First-principles data

Li3YBi2 (space group P-3m1) by r²SCAN+rVV10, quasi-harmonic to first order → αV BT (300 K, r²SCAN) 2.58 MPa/K, thermodynamic Gruneisen parameter γth at T = 300 K from the r2SCAN meta-GGA 1.54, r²SCAN orientation-averaged coefficient of linear thermal expansion at 300 K 20.7 10⁻⁶/K